Calculated properties

vdW-DF2 run on Zr6C2NSe3 in C2/m, Se-site I (site 1 of 2), on 1 of 9 sublattice sites (remark: doubtful: it includes the strain energy of another functional's geometry) finished: substitution energy = 2.21 eV